Computed values

| Compound | Symmetry | System | Functional | Density of states within about 0.2 eV of the Fermi level [states/eV per atom] |
|---|---|---|---|---|
| 1T-TiSe₂ | - | +1.5% strain applied along the [11-20] axis | HSE06+D3(BJ) | 0.070 |
| MoWCo₄Ni₂ | #65 | biaxially strained by -2.4% in the (010) plane | HSE12+SOC | 0.426 |